First-principles data

r2SCAN gives WMo2Cr (P4/mmm) a C<sub>13</sub> of 177.0 GPa, a C<sub>33</sub> of 500.1 GPa, a C<sub>44</sub> of 101.0 GPa, an isotropic Poisson ratio (VRH) of 0.308, a v<sub>L</sub> (polycrystal) of 6.096 km s⁻¹ and a transverse sound velocity v<sub>t</sub> of the polycrystalline aggregate of 3.213 km s⁻¹.

PBEsol predicts that tetragonal InAl<sub>4</sub>PSb<sub>4</sub> (I-4, no. 82) has a C<sub>13</sub> of 43.07 GPa, a C<sub>33</sub> of 84.45 GPa, a C<sub>44</sub> of 37.98 GPa, an isotropic Poisson ratio (VRH) of 0.278, an empirically predicted hardness H<sub>V</sub> of 4.473 GPa and a v<sub>L</sub> (polycrystal) of 4.679 km s⁻¹.